Q: What does CCSD(T)//ωB97X-D3(BJ) give for the gas-phase dissociative ionization e⁻ + Ti(NH2)2(NMe2) → Ti(NH2)(NMe2)⁺ + NH2 + 2 e⁻ (remark: not checked against measurements)?
A: The thermodynamic energy threshold E_thr at 0 K is 10.30 eV.

Q: What does B2GP-PLYP-D3(BJ)//ωB97X-D3(BJ) give for the gas-phase dissociative electron attachment e⁻ + Hf(MeCp) → Hf + MeCp⁻ (remark: not checked against measurements; spin-contaminated; an atom's spin-orbit lowering may be too small)?
A: The thermodynamic energy threshold E_thr at 0 K is 2.62 eV.

Task: estimate the r2SCAN-D4//ωB97X-D3(BJ) result for the gas-phase dissociative ionization e⁻ + GeCl2(OiPr) → GeCl(OiPr)⁺ + Cl + 2 e⁻ (remark: not checked against measurements).
Answer: thermodynamic energy threshold E_thr at 0 K 11.20 eV

Q: What does ωB97M-V//ωB97X-D3(BJ) give for the process CH2(SiH3)2(g) + e⁻ → SiH3CHSiH3⁺(g, rearranged) + H(g) + 2e⁻ (parent molecule: 1,3-disilapropane) (remark: not checked against measurements)?
A: The thermodynamic energy threshold E_thr at 0 K is 10.44 eV.

Q: What does CCSD(T)//ωB97X-D3(BJ) give for the Se⁺ + F⁻ ion-pair channel in gas-phase electron–SeF collisions (remark: not checked against measurements)?
A: The thermodynamic energy threshold E_thr at 0 K is 9.61 eV.

Q: What does B2GP-PLYP-D3(BJ)//ωB97X-D3(BJ) give for the gas-phase ion-pair formation e⁻ + MoCp2(OMe)2 → MoCp(OMe)2⁺ + Cp⁻ + e⁻ (remark: not checked against measurements)?
A: The thermodynamic energy threshold E_thr at 0 K is 6.36 eV.

Task: estimate the B2GP-PLYP-D3(BJ)//ωB97X-D3(BJ) result for NH2⁺ formation from an isolated N2H4 molecule (e⁻ + N2H4 → NH2 + NH2⁺ + 2e⁻) (parent molecule: hydrazine) (remark: this method's mean absolute error is over its lab check's limit).
Answer: thermodynamic energy threshold E_thr at 0 K 13.71 eV

Task: estimate the PBE0-D3(BJ)//ωB97X-D3(BJ) result for e + SiOI → O + SiI+ + 2e (dissociative ionization, gas phase) (remark: not checked against measurements).
Answer: thermodynamic energy threshold E_thr at 0 K 12.84 eV

Q: What does B2GP-PLYP-D3(BJ)//ωB97X-D3(BJ) give for the gas-phase dissociative electron attachment e⁻ + Si(nPr)(OMe) → Si(OMe)⁻ + nPr (remark: not checked against measurements)?
A: The thermodynamic energy threshold E_thr at 0 K is 2.51 eV.

Q: What does B2GP-PLYP-D3(BJ)//ωB97X-D3(BJ) give for the gas-phase dissociative electron attachment e⁻ + GaHMe → GaH + CH3⁻ (remark: not checked against measurements)?
A: The thermodynamic energy threshold E_thr at 0 K is 1.51 eV.

Task: estimate the r2SCAN-D4//ωB97X-D3(BJ) result for the gas-phase dissociative electron attachment e⁻ + AlHEt2 → AlEt2 + H⁻ (remark: not checked against measurements).
Answer: thermodynamic energy threshold E_thr at 0 K 2.75 eV

Q: What does r2SCAN-D4//ωB97X-D3(BJ) give for the gas-phase dissociative ionization e⁻ + SiH2(nBu) → SiH2⁺ + nBu + 2 e⁻ (remark: not checked against measurements)?
A: The thermodynamic energy threshold E_thr at 0 K is 11.61 eV.

Task: estimate the ωB97M-V//ωB97X-D3(BJ) result for the gas-phase dissociative electron attachment e⁻ + InMe2(GeH3) → InMe2⁻ + GeH3 (remark: not checked against measurements).
Answer: thermodynamic energy threshold E_thr at 0 K 1.38 eV

Q: What does r2SCAN-D4//ωB97X-D3(BJ) give for the gas-phase dissociative ionization e⁻ + GaH2(NHMe) → GaH(NHMe)⁺ + H + 2 e⁻ (remark: not checked against measurements)?
A: The thermodynamic energy threshold E_thr at 0 K is 10.16 eV.

Task: estimate the ωB97M-V//ωB97X-D3(BJ) result for the gas-phase dissociative electron attachment e⁻ + AuMe(PH3) → AuMe⁻ + PH3 (remark: not checked against measurements).
Answer: thermodynamic energy threshold E_thr at 0 K 0.88 eV

Task: estimate the CCSD(T)//ωB97X-D3(BJ) result for the gas-phase dissociative electron attachment e⁻ + GaCl2(OMe) → GaCl(OMe) + Cl⁻ (remark: not checked against measurements).
Answer: thermodynamic energy threshold E_thr at 0 K 0.73 eV

Q: What does r2SCAN-D4//ωB97X-D3(BJ) give for the gas-phase electron-impact dissociative ionization Nb(SH) + e⁻ → Nb⁺ + SH + 2e⁻ (remark: not checked against measurements; an atom's spin-orbit lowering may be too small)?
A: The thermodynamic energy threshold E_thr at 0 K is 10.62 eV.

Task: estimate the r2SCAN-D4//ωB97X-D3(BJ) result for the gas-phase dissociative ionization e⁻ + GeMeBr → GeBr⁺ + CH3 + 2 e⁻ (remark: not checked against measurements).
Answer: thermodynamic energy threshold E_thr at 0 K 9.88 eV

Task: estimate the B2GP-PLYP-D3(BJ)//ωB97X-D3(BJ) result for the electron-induced loss of a singly charged fluorine cation from gas-phase TiF4(PH3) leaving neutral TiF3(PH3) and 2 free electrons (remark: not checked against measurements).
Answer: thermodynamic energy threshold E_thr at 0 K 22.84 eV

Task: estimate the B2GP-PLYP-D3(BJ)//ωB97X-D3(BJ) result for electron-impact ion-pair formation from gas-phase SiCl(NH2)2 giving Si(NH2)2⁺ and Cl⁻ (remark: not checked against measurements).
Answer: thermodynamic energy threshold E_thr at 0 K 7.37 eV

Task: estimate the r2SCAN-D4//ωB97X-D3(BJ) result for electron-impact ion-pair formation from gas-phase SiF3(NCO) giving SiF2(NCO)⁺ and F⁻ (remark: not checked against measurements).
Answer: thermodynamic energy threshold E_thr at 0 K 11.95 eV

Q: What does r2SCAN-D4//ωB97X-D3(BJ) give for the gas-phase dissociative ionization e⁻ + ZnH(SMe) → Zn(SMe) + H⁺ + 2 e⁻ (remark: not checked against measurements)?
A: The thermodynamic energy threshold E_thr at 0 K is 16.85 eV.

Q: What does ωB97M-V//ωB97X-D3(BJ) give for the process AsH2(SiH3)(g) + e⁻ → AsH(SiH3)⁺(g, rearranged) + H(g) + 2e⁻ (remark: not checked against measurements)?
A: The thermodynamic energy threshold E_thr at 0 K is 11.11 eV.

Q: What does r2SCAN-D4//ωB97X-D3(BJ) give for the gas-phase dissociative electron attachment e⁻ + BH(NMe2) → BH⁻ + NMe2 (remark: not checked against measurements)?
A: The thermodynamic energy threshold E_thr at 0 K is 4.42 eV.

Task: estimate the PBE0-D3(BJ)//ωB97X-D3(BJ) result for e + GaOCl → O + GaCl+ + 2e (dissociative ionization, gas phase) (remark: not checked against measurements).
Answer: thermodynamic energy threshold E_thr at 0 K 12.75 eV

Task: estimate the CCSD(T)//ωB97X-D3(BJ) result for the gas-phase dissociative ionization e⁻ + MoEtCl → MoEt + Cl⁺ + 2 e⁻ (remark: not checked against measurements).
Answer: thermodynamic energy threshold E_thr at 0 K 17.33 eV

Task: estimate the ωB97M-V//ωB97X-D3(BJ) result for the gas-phase ion-pair formation e⁻ + CF2ClCF2Cl → CF2ClCF2⁺ + Cl⁻ + e⁻ (parent molecule: 1,2-dichlorotetrafluoroethane) (remark: not checked against measurements).
Answer: thermodynamic energy threshold E_thr at 0 K 8.88 eV

Q: What does r2SCAN-D4//ωB97X-D3(BJ) give for the gas-phase dissociative electron attachment e⁻ + Hf(vinyl)(OMe)3 → Hf(vinyl)(OMe)2⁻ + OCH3 (remark: not checked against measurements)?
A: The thermodynamic energy threshold E_thr at 0 K is 4.90 eV.

Q: What does CCSD(T)//ωB97X-D3(BJ) give for the formation of [SiCl2]⁻ together with rearranged [SiH3O]⁺ by electron impact on SiCl2(OSiH3)(g) (remark: not checked against measurements)?
A: The thermodynamic energy threshold E_thr at 0 K is 8.83 eV.

Task: estimate the ωB97M-V//ωB97X-D3(BJ) result for the gas-phase dissociative electron attachment e⁻ + Co(MeCp)(CO) → Co(MeCp)⁻ + CO (remark: not checked against measurements).
Answer: thermodynamic energy threshold E_thr at 0 K 1.18 eV

Task: estimate the r2SCAN-D4//ωB97X-D3(BJ) result for the gas-phase dissociative ionization e⁻ + EtSH → CH2CH2SH⁺ (rearranged) + H + 2 e⁻ (parent molecule: ethanethiol) (remark: not checked against measurements).
Answer: thermodynamic energy threshold E_thr at 0 K 10.83 eV

Task: estimate the PBE0-D3(BJ)//ωB97X-D3(BJ) result for the gas-phase dissociative electron attachment e⁻ + GaOCl → GaCl + O⁻ (remark: not checked against measurements).
Answer: thermodynamic energy threshold E_thr at 0 K 1.57 eV